Simulation summary

When a (100)-oriented surface of NbIrMoS7 (C2/m, monoclinic) is calculated with r²SCAN+D4, the WF is 5.91 eV.